Formula & Symmetry & System & Theory & Remark & Result \\
\hline
wurtzite AlN & P63mc & O on N's site next to Ti on Al's site, charge +1, spin 1/2, about Cs symmetry, nucleus: Al with 3 N at 1.85 to 1.88 Å and 1 O at 1.93 Å, 3.08 Å from the atom with the most spin & DD-PBE0 on HSE06 geometries & - & ²⁷Al quadrupolar coupling constant 15.1 MHz; spin density integrated over the atom's Voronoi cell 0.003 electrons \\
hydroxylated α-cristobalite SiO₂(101) (single silanols, 4.9 OH/nm²) & - & band of the bend of OH bonded to Si (the lower in wavenumber of 2 such; 2 modes per cell) at the reacting site before the step Al-O-H* + HfCl4 → Al-O-HfCl3* + HCl (earlier: AlMe3 monomer binds at O-H and loses Me as CH4, then H2O replaces the grafted group's Me with OH, releasing CH4 (twice)), cell area 1.6 nm² & r2SCAN+rVV10 & not checked against measurements; less sure, as it couples to atoms that were held & infrared band strength per cell for out-of-plane polarisation 51 km/mol \\
diffusion of the pair of substitutional Ge and a vacancy on Al sites in bulk CsCl-type IrAl & - & - & RPBE & not checked against measurements & E_mig 2.31 eV \\
amorphous In-Ga oxide (In:Ga = 1:5) & - & O atom (bonded to 2 In and 2 Ga; 2.95 Å from the defect) at interstitial H (charge +1; as a hydroxyl; nearest metals Ga at 2.4 Å, Ga at 2.6 Å, Ga at 2.7 Å, In at 2.8 Å and In at 2.9 Å) & HSE06 on r2SCAN geometries & such values missed their lab check; a learned potential made the glass; the sign means little, as η is near 1 & C_Q(¹⁷O) 1.92 MHz \\
BaCl(H₂O)₇⁺ (aq) & - & dodecahedral geometry, singlet state & B3LYP-D4/C-PCM with 12 explicit outer waters & a structure keeps a stray imaginary mode & number of H-bonds accepted from outer-shell waters 8 \\
the product complex of the gas-phase protolysis Sc(N(CH3)2)3 + HBr → Sc(N(CH3)2)2Br + HN(CH3)2 & - & singlet & r2SCAN-D4//ωB97X-D3(BJ) & not checked against measurements & enthalpy relative to the separated reactants at 298 K -265.9 kJ/mol \\
Pt(111)/wz-Al₀.₆₇Sc₀.₃₃N(0001)/Pt(111) heterostructure under short-circuit conditions & - & 8 cation planes thick, ordered alloy with zigzag chains of the rarer cation, fcc Pt strained to fit the film, abrupt single-domain model, with W in place of the metal of the electrode's first plane at its top interface & PBEsol with a finer k-mesh on r2SCAN+rVV10 geometries & not checked against measurements; an electrode reconstructed & areal energy difference ΔE/A (polarised up minus polarised down) 2.22 J/m^2 \\
HfZrO4 & Pc & Al on Hf's site next to W on Hf's site, polar orthorhombic phase, Hf and Zr in alternate (001) planes, charge -2, spin 3/2, about C1 symmetry, nucleus: W with 6 O at 2.07 to 2.17 Å, part of the defect and with the most spin & DD-PBE0 on HSE06 geometries & transition-metal guests' couplings missed their lab check; the orbital term is left out, and may be large; the isotropic part lacks core polarization & axial hyperfine parameter b for ¹⁸³W (with A∥ = a + 2b) 2.78 MHz \\
initially bare Cu(111), then modified (added I: 1.5 per nm²) & - & recoil ejection of CuI from the surface, kick along the outward normal to the group CuI as a whole with ligands that it shared with its neighbours, which has 9 Cu-Cu and 2 I-Cu bonds to the surface and whose Cu lies 2.22 Å below the highest atom, 0.66 nm² cell at 0 K, one trajectory after a recoil of 5.343 eV & r2SCAN molecular dynamics & - & normal kinetic energy of CuI at 23.72 fs 4.75 eV; normal kinetic energy of CuI at 48.87 fs 3.90 eV; normal kinetic energy of CuI at 75.71 fs 3.03 eV; normal kinetic energy of CuI at 105.79 fs 2.21 eV; normal kinetic energy of CuI at 141.14 fs 1.51 eV; normal kinetic energy of CuI at 188.97 fs 0.88 eV \\
4H-silicon carbide & P6₃mc & fluorine–chlorine complex (Fᵢ–Cl_C), 4H polytype, charge +1, spin 1/2, on the hexagonal site of C, about C1 symmetry, nucleus: F with 1 Si at 1.75 Å, part of the defect, 2.81 Å from the atom with the most spin & PBEsol on HSE06 geometries & - & spin density integrated over the atom's Voronoi cell 0.006 electrons \\
zinc-blende indium phosphide & - & hydrogen–silicon complex (Hᵢ–Si_In), charge +1, spin 1/2, about C3v symmetry, nucleus: In with 4 P at 2.54 to 2.59 Å, 6.86 Å from the atom with the most spin, mean of 3 alike & DD-PBE0 on HSE06 geometries & this charge is never the stable one; the isotropic part lacks core polarization & Fermi contact hyperfine parameter a of ¹¹⁵In 121 MHz; ¹¹⁵In dipolar hyperfine coupling T (A∥ = A_iso + 2T) 7.58 MHz \\
a-In–Ga–Zn–O with cation ratio In:Ga:Zn = 2:1:2 & - & In atom (bonded to 4 O; 3.48 Å from the defect) at interstitial H (charge -1; as H on metal; nearest metals Zn at 1.6 Å, Ga at 2.9 Å, In at 3.0 Å, Zn at 3.0 Å and In at 3.5 Å) & r²SCAN & not checked against measurements; a learned potential made the glass; usually not the lowest form at this charge; without the cell's charged background, about 0.2 eV higher per unit of positive charge; with the core hole its sign may differ & In 1s binding energy shift without final-state effects, relative to the In average in the defect-free film -0.28 eV; ΔE_B(In 1s, initial state) with respect to the same site in the defect-free cell 0.05 eV \\
gas-phase ion-pair formation e⁻ + Ni(OH)(dmamp) → Ni(OH)⁻ + dmamp⁺ (rearranged) + e⁻ & - & dmamp: 1-dimethylamino-2-methyl-2-propoxo & PBE0-D3(BJ)//ωB97X-D3(BJ) & not checked against measurements; a ground state's spin is unsure & thermodynamic energy threshold E_thr at 0 K 8.09 eV \\
Pd substituted at the Zr position in non-crystalline Ni₅₀Zr₅₀ & - & arithmetic mean over sites & PBEsol on r2SCAN geometries & not checked against measurements; a learned potential made the glass; only 2 sites gave a value & substitutional energy with respect to bulk palladium and bulk zirconium -0.57 eV \\
an extra In atom in amorphous La2Si2O7 & - & charge +1, Fermi level at mid-gap, mean over cells' lowest sites & HSE06 on r2SCAN geometries & not checked against measurements; a learned potential made the glass & solution energy (atomic In reference) -1.55 eV \\
gallium dangling bond back-bonded to three nitrogen atoms near the interface of SiO₂ on polar GaN faces & - & 0.7 Å into the GaN from interface 1, the Ga face, (0001), of GaN against SiO2, total charge 0, reaction: among the atoms of Ga-Cl + H2O, a step that breaks Ga-O, Ga-O and Ga-Cl and forms Ga-Cl, Ga-O and Ga-O & RPBE + transition-state theory with a kT/h prefactor & one path at one site in one model; a more direct path may be much lower; not checked against measurements & decimal log of the forward reaction rate in 1/s at 125 °C -2.8; decimal log of the forward reaction rate in 1/s at 400 °C 3.9; log₁₀(k_r / s⁻¹) at 125 °C -6.3; log₁₀(k_r / s⁻¹) at 400 °C 1.8 \\